Calculated properties

| compound | symmetry | functional | atomic volume [A^3/atom] |
|---|---|---|---|
| cubic NbVTa₂ | Fm-3m, cubic | rev-vdW-DF2 | 16.8 |
| Au2CuAg2Sn | R3m | PET-MAD-S 1.6 (machine-learned potential) | 20.7 |
| monoclinic AlSn₃C₃N | Pm, monoclinic | GGA-PBEsol | 14.7 |
| cubic LiHfIrPb | F-43m, cubic | vdW-DF-cx | 17.3 |